Calculated properties

r2SCAN+rVV10//rev-vdW-DF2 run on reaction Mo(cyclo[C(CH2)CHCHCHCHCH])(PhMe)* → Mo(PhMe)* + cyclo[C(CH2)CHCHCHCHCH]* on Mo(110) precovered with 9.1 O per nm², 1.75 nm² cell (remark: the same calculation in rev-vdW-DF2 missed its lab check on clean surfaces' barriers; the saddle has no imaginary mode on a rigid slab; the saddle is mainly another motion than the bond's breaking) finished: activation barrier from the adsorbed reactant = 0.46 eV, reverse activation barrier from the separately adsorbed products = 1.27 eV
rev-vdW-DF2 run on scission of surface-bound CCO into surface-bound CO and a carbon adatom on Ir(100) (remark: this method missed its lab check) finished: activation barrier from the adsorbed reactant = 0.61 eV
optB88-vdW//rev-vdW-DF2 run on the reaction Ru(CH2CHCHCH2)(PhEt)* → Ru(PhEt)* + CH2CHCHCH2* on Ru(0001) precovered with 10.1 H per nm², 1.59 nm² cell, PhEt: ethylbenzene (remark: the same calculation in rev-vdW-DF2 missed its lab check on clean surfaces' barriers; an adsorbate's ring lies on the surface, and has nearly left its metal; the barrier may be far too high, as the path may not begin at the reactant's lowest pose; the search may have missed a lower arrangement of the layer; the saddle is mainly another motion than the bond's breaking) finished: activation barrier from the adsorbed reactant = 1.50 eV
rev-vdW-DF2 run on the reaction RhH(PF3)4* → RhH(PF3)3* + PF3* on Rh(111) precovered with 7.6 H per nm², 1.57 nm² cell (remark: this method missed its lab check on clean surfaces' barriers) finished: activation barrier from the adsorbed reactant = 0.00 eV, energy of the transition state relative to the gas-phase reactant = -1.49 eV